formula; symmetry; system; theory; remark; ionization potential (IP) [eV]
AlGaTeSe; -; nanosheet; DFT (r2SCAN); doubtful; 5.6
GePtS₂Se₂; P2/m; nanosheet, 2 layers; r2SCAN+rVV10; -; 6.0